Calculated properties

When strontium peroxide (space group No. 139) is calculated with DD-r²SCANH with spin-orbit coupling, the DD-r2SCANH minimum direct gap minus fundamental gap is 0.00 eV.
We ran DD-r²SCANH with spin-orbit coupling on LiMgGeSi2N5 (space group No. 4) and found that its DD-r2SCANH minimum direct gap minus fundamental gap is 0.26 eV.